Au2CuZn4 (#166)
functional: WC
average DOS within approximately ±0.2 eV of the Fermi level: 0.275 states/eV per atom